Simulation summary

We ran DFT (LDA) on monoclinic Cd₂BeZnS₂Se₂ in Pm (remark: doubtful: it includes the strain energy of another functional's geometry) and found that its energy of mixing from CdZnSSe and CdBeSSe in the Pmn21 structure is 5.493 meV/atom.